Computed values

We ran PET-MAD-S 1.6 (machine-learned potential) on orthorhombic Cu12Sn2SiGe in No. 42 and found that its formation energy is 0.01 eV per atom.
When orthorhombic OsSe2 in No. 58 is calculated with SevenNet-l3i5 (machine-learned potential), the formation energy is -0.15 eV per atom. Experiment gives OsSe2 (Pa-3) a formation enthalpy of -120.1 kJ/mol, or -0.4149 eV/atom (298.15 K).
We ran DFT (PBE) on Na2GeO3 in Cmc21 and found that its formation energy is -1.77 eV per atom.
We ran PET-OMat-S (machine-learned potential) on an isolated sheet of 2H-SnS2 (1 ML) (remark: doubtful: it includes the strain energy of another functional's geometry) and found that its formation energy is -0.39 eV per atom.
When orthorhombic YCoC2 in No. 38 is calculated with DFT (PBE), the formation energy is -0.41 eV per atom.
We ran PBEsol+D3(BJ) on monoclinic Ga2AlInO6 in No. 8 (remark: doubtful: it includes the strain energy of another functional's geometry) and found that its formation energy is -2.11 eV per atom.
We ran DFT (PBEsol) on monoclinic Cd2InSbS4Br2 in No. 8 (remark: doubtful: it includes the strain energy of another functional's geometry) and found that its formation energy is -0.59 eV per atom.
When a sheet of SbGaSe2Te in R3m (1 layer) is calculated with PBE+D4, the formation energy is -0.21 eV per atom.
When tetragonal SrPbHfTiO6 in No. 82 is calculated with DFT (PBE), the formation energy is -2.86 eV per atom.
When orthorhombic PdSeS in No. 29 is calculated with DFT (PBE) (remark: doubtful: it includes the strain energy of another functional's geometry), the formation energy is -0.24 eV per atom.
When CrB4 in Immm is calculated with DFT (PBE) (remark: doubtful: it includes the strain energy of another functional's geometry), the formation energy is -0.29 eV per atom.
We ran rSCAN on zinc-blende MgSe in No. 216 and found that its formation energy is -1.47 eV per atom. In experiments on MgSe (NaCl type (B1), Fm-3m), the formation enthalpy is -272 kJ/mol (298 K).
We ran PET-MAD-S 1.6 (machine-learned potential) on ZnCd3Te4 in P-43m and found that its formation energy is -0.58 eV per atom.
We ran r2SCAN+rVV10 on monoclinic SnSe2O6 in No. 14 (remark: doubtful: it includes the strain energy of another functional's geometry) and found that its formation energy is -1.21 eV per atom.
We ran DFT (PBEsol) on monoclinic Pt3Se4Te2 in No. 12 (remark: doubtful: it relaxed to a cell whose proportions differ from the given one's by over 8%) and found that its formation energy is -0.36 eV per atom.
We ran r2SCAN+D3(BJ) on monoclinic Nb2W2SSe7 in No. 6 and found that its formation energy is -0.82 eV per atom.
When Si4Sn3Ge in P-43m is calculated with DFT (PBEsol), the formation energy is 0.13 eV per atom.
When orthorhombic GeSiO4 in No. 47 is calculated with LAK (remark: doubtful: it includes the strain energy of another functional's geometry), the formation energy is -2.30 eV per atom.
We ran DFT (r2SCAN) on CsGaS2-mC16 and found that its formation energy is -1.26 eV per atom.
We ran PBEsol+D3 on trigonal Cd6S5Se in No. 156 (remark: doubtful: it includes the strain energy of another functional's geometry) and found that its formation energy is -0.67 eV per atom.
When monoclinic Pt2Ni3 in No. 12 is calculated with rSCAN (remark: doubtful: it includes the strain energy of another functional's geometry), the formation energy is -0.09 eV per atom.
We ran optB88-vdW on NbMo2WSe8 in Pmm2 (remark: doubtful: it includes the strain energy of another functional's geometry) and found that its formation energy is -0.69 eV per atom.
When cubic Ga3Te4 in No. 227 is calculated with DFT-LDA, the formation energy is -0.16 eV per atom.
We ran DFT-LDA on rhombohedral Ge2SnN4 in No. 160 and found that its formation energy is -0.25 eV per atom.